When lithium incorporated on the strontium sublattice in strontium gallate (P21/c, no. 14) (site 4e at 0.46 0.74 0.15, in the growth that favours it most) is calculated with r2SCAN with HSE06 band edges, the defect formation enthalpy with the Fermi energy at midgap is 1.53 eV. When a native oxygen interstitial in B2BeNa2O5 (C2/c, no. 15) (in the growth that favours it most) is calculated with r2SCAN with HSE06 band edges, the defect formation enthalpy with the Fermi energy at midgap is 2.16 eV. We ran r2SCAN+rVV10 with HSE06 band edges on sodium incorporated on the strontium sublattice in rock-salt strontium selenide (in the growth that favours it most) (remark: further charges may be stable) and found that its defect formation enthalpy with the Fermi energy at midgap is -0.14 eV. We ran r2SCAN with HSE06 band edges on an oxygen monovacancy in HZO (P21, no. 4) (site 2a at 0.43 0.14 0.37, in the growth that favours it most) (remark: further charges may be stable) and found that its defect formation enthalpy with the Fermi energy at midgap is -0.65 eV. When lanthanum incorporated on the barium sublattice in AsBa2BrSe3 (Pnma, no. 62) (site 4c at 0.16 0.25 0.69, in the growth that favours it most) is calculated with r2SCAN+rVV10 with HSE06 band edges, the defect formation enthalpy with the Fermi energy at midgap is 0.77 eV. We ran r2SCAN with HSE06 band edges on a native lithium interstitial in Ca7Ge3H3Li (Pnma, no. 62) (in the growth that favours it most) and found that its defect formation enthalpy with the Fermi energy at midgap is 0.87 eV. We ran r2SCAN with HSE06 band edges on Cr on Mg's site in Cu2MgO4 (I41/a) (in equilibrium with the phases into which the crystal would decompose) (remark: further charges may be stable) and found that its defect formation enthalpy with the Fermi energy at midgap is 1.70 eV. When a tellurium monovacancy in CdTe2Zn (P-4m2, no. 115) (in the growth that favours it most) is calculated with r2SCAN+rVV10 with HSE06 band edges, the defect formation enthalpy with the Fermi energy at midgap is 1.62 eV.